Simulation summary

| compound | system | theory | remark | FS segregation energy with the solute in its most stable site on either fracture surface, interstitial site in bulk Rh as zero (negative = bound) [eV] |
|---|---|---|---|---|
| O at the Σ11 (113)[1-10] symmetric tilt grain boundary in fcc Rh | one solute atom per 0.84 nm² | r2SCAN | not checked against measurements | -3.34 |